compound, space group, case, method, heat of formation [eV atom⁻¹]
AgCuIn2Se2S2, "C2, monoclinic", 1/1 superlattice, PET-OMat-S (machine-learned potential), -0.44
TiFeSn, "F-43m, cubic", -, PBE, -0.10